DFT results

With DFT-PBEsol, we obtain for PtIrW2 (space group Pmm2) a density of states within about 0.2 eV of the Fermi level of 0.474 states/eV per atom, a mean Fermi velocity of 5.556 10⁵ m/s, a shear modulus (Hill average) of 196.9 GPa, a Young's modulus (Hill average) of 496.8 GPa, a Drude plasma energy (mean over directions) of 5.415 eV and a resistivity times mean free path, ρλ (mean over directions) of 10.36 10⁻¹⁶ Ω m².

Calculations on Ta3InB8 (space group P6/mmm) with PET-OMat-S (machine-learned potential) yield a lowest optical phonon at the zone centre (negative if imaginary) of -46.80 cm⁻¹.

Calculations on CoLuH6 (space group R-3m) with SevenNet-l3i5 (machine-learned potential) yield a volume of 7.0 Å³ per atom.

With MS1, we obtain for MoTiSi2 (space group Pmm2) a formation energy of -0.29 eV per atom.

With r²SCAN+SOC, we obtain for InRh3Mg3 (space group R-3m) a calculated band gap of 0.00 eV.

Calculations on LaSbO4 (space group Cmmm) with DFT (LDA) yield a lowest optical phonon at the zone centre (negative if imaginary) of 69.75 cm⁻¹.

With DFT-HSE06, we obtain for GaV2Ta (space group P4/mmm) a calculated band gap of 0.00 eV.

With GW (G0W0@r²SCAN), we obtain for MoSTe (space group R3m) (+2% equibiaxial strain in (0001)) a calculated band gap of 0.69 eV.

With DFT-HSE06, we obtain for La2GaSi3 (space group Pmm2) (on the lattice of Sr2GaSi3) a density of states within about 0.2 eV of the Fermi level of 0.541 states/eV per atom.

With MACE-MPA-0 (machine-learned potential), we obtain for Rb2BiIO6 (space group Fm-3m) a longitudinal speed of sound in a polycrystal of 4.960 km/s, a transverse speed of sound in a polycrystal of 2.837 km/s and an elastic Debye temperature of 372.9 K.

With N12, we obtain for CuBaAs2 (space group R-3m) (remark: doubtful) a mean Fermi velocity of 5.181 10⁵ m/s.

With DFT-r2SCAN, we obtain for SnCdCu2Se3S (space group Cm) a formation energy of -0.47 eV per atom.